Calculated properties

1. clean Si(001)-2×1, reaction SiH3Cl(g) → SiH2Cl* + H* (dissociative adsorption) at the two atoms of one dimer (bare Si and bare Si), 2.36 nm² cell: HSE06-D3(BJ)//r²SCAN+rVV10 (remark: not checked against measurements) binding energy before reaction (negative if bound) -0.60 eV, reaction energy ΔE, separated reactants → product -2.45 eV